Simulation summary

Q: What does optPBE-vdW give for 1T-PdSe2 [P-3m1]?
A: The minimum optical phonon frequency ω<sub>min</sub> at the Γ point (imaginary modes negative) is 111.2 cm^-1.

Q: What does PBEsol give for Zr<sub>2</sub>V<sub>2</sub>CN<sub>3</sub> [Pm]?
A: The minimum optical phonon frequency ω<sub>min</sub> at the Γ point (imaginary modes negative) is 142.9 cm^-1.

Task: estimate the PBE0 result for Al<sub>4</sub>SiC<sub>4</sub> [P6<sub>3</sub>mc] (+3% uniaxial strain along [1-100]).
Answer: minimum optical phonon frequency ω<sub>min</sub> at the Γ point (imaginary modes negative) 84.90 cm^-1

Q: What does r²SCAN+D3(BJ) give for SnTiSe<sub>2</sub>Te<sub>2</sub> [P3m1]?
A: The minimum optical phonon frequency ω<sub>min</sub> at the Γ point (imaginary modes negative) is 20.63 cm^-1.